Simulation summary

TASK on r²SCAN+rVV10 geometries gives a tetragonal P4mm PbZr0.5Ti0.5O3(001) slab between two Rh-terminated RhAl(001) contacts held at the same potential (17 cation planes thick, ending in (Zr,Ti)O2, ordered alloy, CsCl-type RhAl strained to fit the film, abrupt single-domain model) (remark: the same calculation in r2SCAN+rVV10 missed its lab check; the electrode is strained by up to 5.2%; carriers spilled into the film in r2SCAN+rVV10, so barriers and fields reflect a pinned band edge, not the interface; includes any change in the interface's bonding) a change in the interfacial barrier EC − EF on ferroelectric switching (P away from minus toward the electrode) of 1.65 eV.